{"compound": "dissociative electron capture by gaseous PtCl(CO) to give Pt(CO)⁻ and atomic chlorine", "method": "CCSD(T)//ωB97X-D3(BJ)", "remark": "not checked against measurements", "thermochemical threshold at 0 K [eV]": 1.78}
{"compound": "first transition state encountered when liquid water cleaves the Si-Ge bond of Si(GeH₃)F₂-GeH₃ (a cluster representing SiGe)", "system": "3 further explicit waters, in pure water, associative path; at this point: Si-O forms and 2 H transfers", "method": "ωB97M-V/SMD//B3LYP-D4", "WBI of the Si–Ge bond to the leaving group": 0.89, "IAO-derived charge of the silicon center [e]": 1.27, "charge of the departing Ge atom in the intrinsic atomic orbital basis [e]": 0.13, "Si-O WBO (bond being formed)": 0.49}